PuCoC2 (space group Amm2), +2.25% biaxial strain in the (001) plane | PBEsol+SOC | net magnetic moment μ 1.07 Bohr magnetons per atom
cubic Au<sub>4</sub>CuIn (space group F-43m, No. 216) | MACE-MPA-0 (machine-learned potential) | wavenumber of the lowest-lying optical phonon at the Brillouin zone centre (negative if imaginary) -64.69 cm⁻¹